First-principles data

- ordered Bi2Te1.5Se1.5 (#160): r2SCAN+rVV10 electron density of states mass 0.20 m_e, effective density of conduction states at 300 K 2.3e+18 per cm³, distance to the next conduction band 0.50 eV, hole mass 0.38 m_e, hole density of states mass 0.34 m_e, effective density of valence states at 300 K 5e+18 per cm³
- BaAu12Al6 (#166): r²SCAN mean interband ε2 from 800 to 2500 nm 64
- Fe4Ni15Pt (#123): r²SCAN magnetisation 1.25 T, spin polarisation at Fermi level -57 %
- Sc3IrIn2 (#65): r²SCAN states at the Fermi level per eV per atom of its element (Sc 3d) 0.57, states at the Fermi level per eV per atom of its element (Ir 5d) 0.45, states at the Fermi level per eV per atom of its element (In 5s) 0.034, states at the Fermi level per eV per atom of its element (In 5p) 0.26
- RhSbO4 (I41md): r²SCAN electron effective mass 0.48 electron masses
- Na3BS3 (#15): r²SCAN gap slope with pressure -35.5 meV/GPa, calculated gap slope with log volume 0.79 eV, calculated least direct gap slope with log volume 1.35 eV, hydrostatic bulk modulus 22.3 GPa
- Ba2AuScO6 (R-3m): r²SCAN formation energy -2.29 eV per atom
- La5Fe2 (#15): r²SCAN (remark: metallic, and in good metals electrons carry most of the heat) bulk over shear modulus 2.35, longitudinal sound speed 2.69 km/s, transverse sound speed 1.40 km/s, mean sound speed 1.57 km/s, Debye temperature 151 K, minimum lattice thermal conductivity 0.32 W/(m K)
- Co2PdTa4S12 (#12): HSE calculated band gap 0.25 eV
- CsLiThBr6 (#163): r2SCAN+rVV10 shifted to the HSE06 gap onset of direct absorption at 1 per μm 5.69 eV, calculated onset above band gap 0.07 eV, onset of direct absorption at 10 per μm 5.80 eV, direct absorption at 589 nm 0.00 per μm, efficiency of an ideal solar cell 0.5 μm thick by direct absorption 0.0 %
- LaNbRh2Bi2 (#31): r2SCAN + spin-orbit coupling valence spin splitting 31 meV, valence spin splitting coefficient α 0.54 eV Å, conduction spin splitting 12 meV
- MnPt2Cu (#123): r²SCAN bulk modulus 195 GPa